Simulation summary

GB diffusion of Mg in the Σ5 (210)[001] symmetric tilt GB of fcc Rh was studied in DFT (PBEsol) (remark: the same calculation in r2SCAN missed its lab check), where its E_m(Mg_Rh–V_Rh) along [001] equals 1.86 eV, its E_m(Mg_Rh–V_Rh) along [1-20] equals 2.20 eV, its energy barrier for Mg interstitial or interstitialcy migration along [001] equals 1.32 eV and its energy barrier for Mg interstitial or interstitialcy migration along [1-20] equals 1.72 eV.